r2SCAN+U predicts that Mn3O10Sr4 (Cmce, no. 64) has a bulk elastic modulus of 116 GPa.
DFT-r2SCAN gives the (001) surface of Hf2TiPt3Zn3 (Cmcm) a work function Φ of 4.38 eV.
r2SCAN+rVV10 gives tetragonal AgI (P4/nmm) an interband spacing to the next-higher band at the electron band edge of 2.68 eV, a minimum splitting between the top two valence bands near the VBM of 0.00 eV, a hole effective mass in the lightest direction of 0.69 m0, an effective hole mass m_h* along the direction of largest mass of 0.85 m0, a depth of the highest opposite-spin valence state below the valence band maximum of 0.00 eV and an energy separation between the highest and second-highest valence bands at the VBM k-point of 0.00 eV.
DFT-r2SCAN predicts that VNiAs (Pnma) has an atomic volume of 13.2 Å^3/atom.
DFT-r2SCAN gives AlRh2Sc (Fm-3m, no. 225) a crystallographic density D_x of 7.80 g/cc, a cohesive energy of 5.79 eV per atom and a D(E_F) of 0.117 per eV per atom.
DFT-PBEsol gives delafossite AgO2Rh (R-3m, no. 166) a total magnetic moment per atom of 0.00 μB per atom.
DFT-PBEsol gives B2IrLa2Ni (P2_1, no. 4) a G of 32 GPa and an elastic modulus of 87 GPa.
DFT-r2SCAN gives IInSb2Se4 (C2/m, no. 12) a G of 15 GPa and an elastic modulus of 38 GPa.